crystal & symmetry & system & functional & remark & surface energy σ [J/m2] \\
\hline
Ba4Zr3TiO12 & P4/mmm & (101) surface & r²SCAN & - & 1.19 \\
LiMg8Au6(11-20) surface & R-3, No. 148 & - & r²SCAN & - & 0.85 \\
Mg2HgF6(11-22) surface & P-31m, No. 162 & - & r²SCAN & - & 0.62 \\
SrRh2Ge2(116) surface & I4/mmm, No. 139 & - & r²SCAN & - & 1.19 \\
BaCu2S2 & Pnma & (012) surface & r²SCAN & - & 0.56 \\
La2Au3In5(132) surface & Cmc2_1, No. 36 & - & r²SCAN & - & 0.82 \\
AcFeO3(210) surface & Pm-3m, No. 221 & - & r²SCAN+U & - & 1.43 \\
PbAl2S4(001) surface & Cccm, No. 66 & - & r²SCAN+rVV10 & - & 0.36 \\
La3IrSn(121) surface & Pnma, No. 62 & - & r²SCAN & perhaps lowered by a distortion & 0.82 \\
Ca5Pd6Ge6(211) surface & Im-3m, No. 229 & - & r²SCAN & - & 1.20 \\
Rh2TeO6(103) surface & Pnnm, No. 58 & - & r²SCAN+U & - & 1.44 \\
Mn4RuAl5(103) surface & Pmmm, No. 47 & - & r²SCAN & - & 2.00 \\